First-principles data

compound; space group; case; theory; distance from the Au atom to its nearest neighbour, N (charge +2) [Å]; displacement of the Au atom from the lattice site (charge +2) [Å]; distance from the Au atom to its nearest neighbour, N (charge +1) [Å]; displacement of the Au atom from the lattice site (charge +1) [Å]; distance from the Au atom to its nearest neighbour, N (charge 0) [Å]; displacement of the Au atom from the lattice site (charge 0) [Å]
monoclinic ordered In₀.₁₂₅Al₀.₈₇₅N; Cm; In-site Au (Au_In), ordered alloy; DD-RSH-CAM; 2.02; 0.05; 2.12; 0.02; 2.11; 0.12